Computed values

crystal & space group & case & theory & remark & DOS within ~0.2 eV of E$_F$ [states/eV per atom] \\
\hline
CaPd2As2 & - & (100) film, about 9 Å thick (on the ordered crystal's own axes), with P for the outermost As & DFT (PBE) & doubtful & 0.480 \\
ScSbSeTe$_2$ & R3m & - & DFT-LDA & doubtful & 0.025 \\